Calculated properties

formula; method; remark; d(Zr–Cl) of the broken bond in the product [angstrom]; Zr-Cl Mayer BO (cleaved bond, product); length of the new zirconium–silicon bond in the reaction product [angstrom]; Mayer bond order of the product's new zirconium–silicon bond; length of the new silicon–chlorine bond in the reaction product [angstrom]; Mayer bond order of the product's new silicon–chlorine bond
gas-phase insertion reaction of SiHCl with ZrCl₄ giving Zr(SiHCl₂)Cl₃; ωB97X-D3(BJ); the bond is only partly broken in the product; 2.66; 0.43; 2.64; 0.79; 2.18; 0.86